Crystal; Symmetry; Case; Functional; Remark; Result
bixbyite yttrium(III) oxide; -; defect pair of a substitutional calcium impurity at the yttrium site and interstitial hydrogen (Ca_Y–Hᵢ), in its lowest form at each charge; HSEsol; "the supercell may bias an open shell's anisotropy; not checked against measurements"; "minimum dE_f/dε over defect orientations for biaxial tensile strain in the (001) plane, q = +1, EF at the VBM -95 meV/%; maximum dE_f/dε over defect orientations for biaxial tensile strain in the (001) plane, q = +1, EF at the VBM 23 meV/%; dE_f/dε for uniaxial stress ∥ [110] (ε > 0 in tension, q = +1, EF = E_VBM, min. over orientations) -49 meV/%; maximum strain derivative of the defect formation energy over orientations, uniaxial tension along [110], charge state +1, Fermi level at the VBM 9 meV/%"
corundum (aluminium oxide); -; defect pair of a substitutional carbon impurity at the aluminum site and a substitutional germanium impurity at the aluminum site (C_Al–Ge_Al), in its lowest form at each charge; HSE06; "the supercell may bias an open shell's anisotropy; not checked against measurements"; "∂E^f/∂ε_biax, (001) plane, tensile ε > 0, q = +1, EF = VBM 210 meV/%; linear coefficient of E_f(ε) for uniaxial stress in the [100] direction, ε > 0 in tension, charge state +1, εF at the VBM 74 meV/%"
bixbyite In2O3; Ia-3; Mg on In's site next to a vacancy of In, in its lowest form at each charge; HSE06; "the supercell may bias an open shell's anisotropy; not checked against measurements"; "minimum dE_f/dε over defect orientations for biaxial tensile strain in the (001) plane, charge state 0 -40 meV/%; maximum dE_f/dε over defect orientations for biaxial tensile strain in the (001) plane, charge state 0 32 meV/%; strain derivative of the defect formation energy for uniaxial stress along [110] (tensile strain positive), charge state 0, minimum over defect orientations -49 meV/%; maximum ∂E_form/∂ε over orientations, uniaxial tension along [110] with lateral relaxation, charge state 0 22 meV/%"
hexagonal La2O3; P-3m1; Hf on La's site next to N on O's site, in its lowest form at each charge; HSE06; "the supercell may bias an open shell's anisotropy; not checked against measurements"; "∂E^f/∂ε_biax, (001) plane, tensile ε > 0, q = +3, EF = VBM -17 meV/%; dE_f/dε for uniaxial stress ∥ [100] (ε > 0 in tension, q = +3, EF = E_VBM, min. over orientations) -20 meV/%; maximum strain derivative of the defect formation energy over orientations, uniaxial tension along [100], charge state +3, Fermi level at the VBM 9 meV/%"
rutile germanium oxide; P4₂/mnm; substitutional mercury impurity at the germanium site (Hg_Ge), in its lowest form at each charge; r²SCAN; "the supercell may bias an open shell's anisotropy; not checked against measurements"; "∂E^f/∂ε_biax, (001) plane, tensile ε > 0, q = -1, EF = VBM -322 meV/%; linear coefficient of E_f(ε) for uniaxial stress in the [100] direction, ε > 0 in tension, charge state -1, εF at the VBM -85 meV/%"
HfSiO4; I41/amd; Ti on Hf's site next to a vacancy of O, in its lowest form at each charge; HSE06; "the supercell may bias an open shell's anisotropy; not checked against measurements"; "∂E^f/∂ε_biax, (001) plane, tensile ε > 0, q = +1, EF = VBM 9 meV/%; dE_f/dε for uniaxial stress ∥ [100] (ε > 0 in tension, q = +1, EF = E_VBM, min. over orientations) -88 meV/%; maximum strain derivative of the defect formation energy over orientations, uniaxial tension along [100], charge state +1, Fermi level at the VBM 97 meV/%"
monoclinic hafnium dioxide; -; defect pair of a substitutional calcium impurity at the hafnium site and a substitutional niobium impurity at the hafnium site (Ca_Hf–Nb_Hf), in its lowest form at each charge; HSE06; "the supercell may bias an open shell's anisotropy; not checked against measurements"; "∂E^f/∂ε_biax, (001) plane, tensile ε > 0, q = -2, EF = VBM -194 meV/%; linear coefficient of E_f(ε) for uniaxial stress in the [100] direction, ε > 0 in tension, charge state -2, εF at the VBM -121 meV/%"
magnesia; -; defect pair of a substitutional sodium impurity at the magnesium site and a substitutional sodium impurity at the magnesium site (Na_Mg–Na_Mg), in its lowest form at each charge; HSEsol; "the supercell may bias an open shell's anisotropy; not checked against measurements"; "minimum dE_f/dε over defect orientations for biaxial tensile strain in the (001) plane, q = -1, EF at the VBM -169 meV/%; maximum dE_f/dε over defect orientations for biaxial tensile strain in the (001) plane, q = -1, EF at the VBM -150 meV/%; dE_f/dε for uniaxial stress ∥ [110] (ε > 0 in tension, q = -1, EF = E_VBM, min. over orientations) -96 meV/%; maximum strain derivative of the defect formation energy over orientations, uniaxial tension along [110], charge state -1, Fermi level at the VBM -43 meV/%"
rutile stannic oxide; -; substitutional gold impurity at the tin site (Au_Sn), in its lowest form at each charge; r²SCAN; "the spin is unsure; the supercell may bias an open shell's anisotropy; not checked against measurements"; "∂E^f/∂ε_biax, (001) plane, tensile ε > 0, q = -1, EF = VBM -72 meV/%; linear coefficient of E_f(ε) for uniaxial stress in the [100] direction, ε > 0 in tension, charge state -1, εF at the VBM -14 meV/%"
monoclinic zirconium oxide; P2₁/c; defect pair of a substitutional niobium impurity at the zirconium site and a zirconium vacancy defect (Nb_Zr–Vac_Zr), in its lowest form at each charge; DD-r2SCAN; "the supercell may bias an open shell's anisotropy; not checked against measurements"; "∂E^f/∂ε_biax, (001) plane, tensile ε > 0, q = -4, EF = VBM -248 meV/%; linear coefficient of E_f(ε) for uniaxial stress in the [100] direction, ε > 0 in tension, charge state -4, εF at the VBM -193 meV/%"
beta-silicon nitride; -; defect pair of a substitutional carbon impurity at the silicon site and a substitutional germanium impurity at the silicon site (C_Si–Ge_Si), in its lowest form at each charge; DD-r2SCAN; "the supercell may bias an open shell's anisotropy; not checked against measurements"; "∂E^f/∂ε_biax, (001) plane, tensile ε > 0, q = -1, EF = VBM 148 meV/%; dE_f/dε for uniaxial stress ∥ [100] (ε > 0 in tension, q = -1, EF = E_VBM, min. over orientations) 20 meV/%; maximum strain derivative of the defect formation energy over orientations, uniaxial tension along [100], charge state -1, Fermi level at the VBM 84 meV/%"
disilicon dinitride oxide; Cmc2₁; defect pair of an oxygen vacancy defect and a silicon vacancy defect (Vac_O–Vac_Si), in its lowest form at each charge; HSE06; "the supercell may bias an open shell's anisotropy; not checked against measurements"; "∂E^f/∂ε_biax, (001) plane, tensile ε > 0, q = -1, EF = VBM -123 meV/%; linear coefficient of E_f(ε) for uniaxial stress in the [100] direction, ε > 0 in tension, charge state -1, εF at the VBM -2 meV/%"